compound  symmetry  case  functional  distance from the Ni atom to its nearest neighbour, O (charge +3) [Å]  distance from the Ni atom to its nearest neighbour, O (charge +2) [Å]  distance from the Ni atom to its nearest neighbour, O (charge +1) [Å]  distance from the Ni atom to its nearest neighbour, O (charge 0) [Å]  distance from the Ni atom to its nearest neighbour, O (charge -1) [Å]
α-quartz GeO2  P3121  interstitial Ni  DFT (r2SCAN)  1.81  1.99  2.02  1.83  1.99